DFT results

At the DFT-LDA level, Ta2Te5 (I4/mmm) shows an atomic volume of 47.2 Å3/atom. At the GLLB-SC level, Ta2ScYO8 (P2) (+1.6% biaxial strain parallel to (001), zero out-of-plane strain) (remark: doubtful) shows a directional harmonic mean hole mass ⟨1/m_h*⟩⁻¹ of 2.588 m_e. According to BLYP+D3, MgZn3O4 (Pmm2) has an atomic volume of 12.5 Å3/atom. According to revPBE, Cu3Au7 (C2) (remark: doubtful: it includes the strain energy of another functional's geometry) has an E_f of 0.00 eV atom⁻¹. At the GGA-PBEsol level, AlGaAs2 (Cm) ((100) plane strained biaxially by +1.6%) shows a lattice parameter a of 14.88 Å, a cell length b of 4.079 Å, a lattice constant c of 7.050 Å, a calculated density of 4.344 g cm⁻³, an avg. NN distance r_NN of 2.474 Å and a shortest Al–neighbor distance in the first coordination shell of 2.471 Å. At the PET-OMat-S (machine-learned potential) level, RuNi3GeSi3 (Pm) shows an atomic volume of 12.9 Å3/atom. According to MACE-MPA-0 (machine-learned potential), Ge3C (P-6m2) (remark: without LO-TO splitting) has a highest phonon wavenumber at q = 0 (without LO–TO splitting) of 617 1/cm. According to AM05, Hg2AsF (P-6m2) has a calculated bandgap of 0.00 eV.